First-principles data

According to RPBE on rescaled r2SCAN geometries, one H atom captured by the Ir monovacancy in iridium oxide (space group No. 136) (nearest neighbors of H: 1 O) (remark: not checked against measurements) has an interstitial H–vacancy binding energy without zero-point correction (positive = attractive) of 1.59 eV and a vacancy trap binding energy for the hydrogen interstitial (attraction positive, r2SCAN ZPVE included) of 1.63 eV.